Simulation summary

Crystal & Symmetry & System & Theory & Remark & Result \\
\hline
free-standing ZrO$_{2}$ slab (parent phase: polar orthorhombic Pca21, orientation: (100), cation layers: 6) & - & polarization along c, 1×2 supercell of 51 Å², unpassivated, 2 In on Zr sites plus 1 V_O, dopants in the central layers & r2SCAN+rVV10 & not checked against measurements; the doped film is only metastable & ECN_av(In) 5.5; average bond length around indium 2.146 Å; ⟨q$_{Bader}$⟩ of In 1.96 e; shortest In–In distance 3.67 Å; nearest oxygen vacancy–indium distance 2.18 Å; mean change of the bond vectors well away from the dopants 0.13 Å \\
NbN & P-6m2 & dissolved Pd, rich limits set by the pure elements or spontaneous vacancies, ignoring other compounds & RPBE on r2SCAN geometries & the same calculation in r2SCAN missed its lab check; this route is in doubt & Nb-rich equilibrium activation enthalpy of diffusion via V_N, with its most stable site as the zero of energy 6.86 eV; equilibrium activation energy for diffusion by the N vacancy mechanism, relative to its most stable site (N-rich limit) 12.59 eV \\
HfO2 & Pca21 & C on O's site next to Zr on Hf's site, charge +1, spin 1/2, on the O site with 4 Hf at a mean 2.18 Å, about C1 symmetry, nucleus: Hf with 6 O at 2.05 to 2.24 Å and 1 C at 2.36 Å, 2.36 Å from the atom with the most spin & hybrid DFT (HSE06) & the electron may be partly the host's own; the isotropic part lacks core polarization & ¹⁷⁷Hf isotropic hyperfine parameter a$_{iso}$ 79.1 MHz; axial part (A∥ − A$_{iso}$)/2 of the ¹⁷⁷Hf hyperfine tensor 7.99 MHz \\
ScAl & Pm-3m & dissolved Co, rich limits set by the pure elements or spontaneous vacancies, ignoring other compounds & RPBE on r2SCAN geometries & the same calculation in r2SCAN missed its lab check; this route is in doubt & Sc-rich equilibrium activation enthalpy of diffusion via V_Al, with its most stable site as the zero of energy 2.65 eV; equilibrium activation energy for diffusion by the Al vacancy mechanism, relative to its most stable site (Al-rich limit) 3.78 eV \\